crystal  symmetry  functional  strongest infrared line [cm-1]  strongest infrared line's intensity [km/mol]  total infrared intensity [km/mol]  highest polar longitudinal frequency [cm-1]
RhMgF5  No. 15  DFT (r2SCAN)  546  541  1751  660